Calculated properties

WTaS4 (space group P-3m1)
functional: rVV10
bulk modulus: 58 GPa